{"compound": "AuLuSi", "space_group": "No. 186", "method": "MACE-MPA-0 (machine-learned potential)", "bulk modulus [GPa]": 97}
{"compound": "Be2MgSe5Zn2", "space_group": "No. 160", "system": "on the lattice of MgBe2Zn2S5", "method": "DFT-HSE06", "theoretical band-gap energy [eV]": 3.0}